Computed values

orthorhombic CaCl2 (space group #58) / DFT-PBEsol / longest distance from Cl to its first shell of neighbours 2.722 Å
K2SnGeCl6 (space group #6), +1.5% biaxial strain in the (100) plane / DFT-r2SCAN / longest distance from Cl to its first shell of neighbours 2.563 Å
Mg2Cd2P2BrCl (space group #5), +0.5% uniaxial strain along [010] / DFT-PBE / longest distance from Cl to its first shell of neighbours 2.441 Å
cryolite-type Na3ScCl6, -2.4% biaxial strain in the (001) plane / DFT-PBE / longest distance from Cl to its first shell of neighbours 3.031 Å / strain normal to the (001) plane 2.426 %
FeNiCl4 (space group #12), -1.6% uniaxial strain along [010] / rev-vdW-DF2 / longest distance from Cl to its first shell of neighbours 2.436 Å / mean transverse strain 0.439 %
SrLa2P2Cl2 (space group #9), +0.5% biaxial strain in the (001) plane / DFT-PBEsol / longest distance from Cl to its first shell of neighbours 3.778 Å / strain normal to the (001) plane -0.390 %
AlCl3 (space group #12), -0.75% biaxial strain in the (001) plane / PBE+D3(BJ) / longest distance from Cl to its first shell of neighbours 2.325 Å / strain normal to the (001) plane 0.204 %
ScTaSb2Cl2 (space group P2/m), at 6 GPa / PBE+D3(BJ) / longest distance from Cl to its first shell of neighbours 2.513 Å / change in volume -10.31 %
CrCl2 (space group #34) / DFT-PBEsol / longest distance from Cl to its first shell of neighbours 2.357 Å
HfTiBr5Cl3 (space group #1), +1.5% biaxial strain in the (001) plane / PBE+D3(BJ) / longest distance from Cl to its first shell of neighbours 2.592 Å / strain normal to the (001) plane -1.056 %
rokühnite (H4FeO2Cl2), +1% biaxial strain in the (010) plane / DFT-PBEsol / longest distance from Cl to its first shell of neighbours 2.135 Å / strain normal to the (010) plane -0.915 %
HPbOCl (space group #62) / rev-vdW-DF2 / longest distance from Cl to its first shell of neighbours 2.627 Å
Mg2ZnCl6 (space group C2/m), +2% biaxial strain in the (001) plane / PBE+D3(BJ) / longest distance from Cl to its first shell of neighbours 2.518 Å / strain normal to the (001) plane -1.307 %
MnCl2 (space group #12), +1% uniaxial strain along [100] / rev-vdW-DF2 / longest distance from Cl to its first shell of neighbours 2.541 Å / mean transverse strain -0.283 %
Ag5Cl3I2 (space group #71), +3% biaxial strain in the (001) plane / DFT-PBEsol / longest distance from Cl to its first shell of neighbours 2.945 Å / strain normal to the (001) plane -3.826 %
HfTiCl8 (space group P2), -1.5% uniaxial strain along [001] / PBE+D3(BJ) / longest distance from Cl to its first shell of neighbours 2.647 Å / mean transverse strain 0.467 %